Calculations on tetragonal nickel aluminum chromium oxide NiAlCrO<sub>4</sub> (P4<sub>1</sub>22, #91) with r2SCAN+U and HSE06 yield a highest polar longitudinal frequency of 825 cm-1.
Calculations on monoclinic NaFe<sub>3</sub>(SO<sub>4</sub>)<sub>2</sub>(OH)<sub>6</sub> (C2, #5) with r2SCAN+U and HSE06 yield a highest polar longitudinal frequency of 3594 cm-1.
With r2SCAN and r2SCAN+rVV10, we obtain for tetragonal copper indium aluminum selenide CuIn<sub>4</sub>AlSe<sub>8</sub> (P-42m, #111) a highest polar longitudinal frequency of 372 cm-1.
With r2SCAN meta-GGA, we obtain for orthorhombic IrSbS (Pca2<sub>1</sub>, #29) a highest polar longitudinal frequency of 365 cm-1.
Calculations on hexagonal ZnIn2S4 (P-3m1) with r2SCAN and r2SCAN+rVV10 yield a highest polar longitudinal frequency of 397 cm-1.
Calculations on trigonal SrTaSbO<sub>6</sub> (P-31c, #163) with r2SCAN meta-GGA yield a highest polar longitudinal frequency of 703 cm-1.
With r2SCAN meta-GGA, we obtain for Ba3Ge2B6O16 (P-1) a highest polar longitudinal frequency of 1430 cm-1.
Calculations on CaBi2FeO6 (R3) with r2SCAN+U and HSE06 yield a highest polar longitudinal frequency of 565 cm-1.
With r2SCAN meta-GGA, we obtain for triclinic Ca<sub>4</sub>GeN<sub>4</sub> (P-1, #2) a highest polar longitudinal frequency of 692 cm-1.
With r2SCAN and r2SCAN+rVV10, we obtain for Ba4TeSe3 (Pmmm) a highest polar longitudinal frequency of 169 cm-1.
With r2SCAN+U and HSE06, we obtain for monoclinic barium magnesium tungsten oxide Ba<sub>3</sub>MgW<sub>2</sub>O<sub>9</sub> (C2, #5) a highest polar longitudinal frequency of 789 cm-1.
With r2SCAN and r2SCAN+rVV10, we obtain for monoclinic PtGeSe<sub>3</sub> (C2/m, #12) a highest polar longitudinal frequency of 308 cm-1.
Calculations on AgAlSiS4 (I-4) with r2SCAN meta-GGA yield a highest polar longitudinal frequency of 560 cm-1.
Calculations on Y6MoO12 (R-3) with r2SCAN meta-GGA yield a highest polar longitudinal frequency of 695 cm-1.
Calculations on Sr<sub>2</sub>MnGe<sub>2</sub>O<sub>7</sub> melilite with r2SCAN+U and HSE06 yield a highest polar longitudinal frequency of 867 cm-1.
With r2SCAN meta-GGA, we obtain for trigonal calcium copper sulfide CaCu<sub>2</sub>S<sub>2</sub> (P-3m1, #164) a highest polar longitudinal frequency of 328 cm-1.
Calculations on rhombohedral cesium copper hafnium fluoride Cs<sub>2</sub>Cu<sub>3</sub>HfF<sub>12</sub> (R-3m, #166) with r2SCAN and HSE06 yield a highest polar longitudinal frequency of 595 cm-1.
With r2SCAN meta-GGA, we obtain for tetragonal KNaNbOF<sub>5</sub> (P4/nmm, #129) a highest polar longitudinal frequency of 1012 cm-1.
Calculations on orthorhombic rubidium difluoroiodate (RbIO<sub>2</sub>F<sub>2</sub>) (Pca2<sub>1</sub>, #29) with r2SCAN meta-GGA yield a highest polar longitudinal frequency of 858 cm-1.
With r2SCAN meta-GGA, we obtain for hexagonal RbZnF3 (P63/mmc) a highest polar longitudinal frequency of 478 cm-1.
With r2SCAN meta-GGA, we obtain for BiAlO4 (Cmmm) a highest polar longitudinal frequency of 754 cm-1.
Calculations on rhombohedral ZnMn<sub>2</sub>GeO<sub>6</sub> (R3, #146) with r2SCAN+U and HSE06 yield a highest polar longitudinal frequency of 676 cm-1.
With r2SCAN+U+rVV10 and HSE06, we obtain for Rb3V2Br9 (P63/mmc) a highest polar longitudinal frequency of 301 cm-1.
With r2SCAN meta-GGA, we obtain for monoclinic calcium bismuth aluminum oxide Ca<sub>2</sub>BiAlO<sub>6</sub> (P2<sub>1</sub>/c, #14) a highest polar longitudinal frequency of 694 cm-1.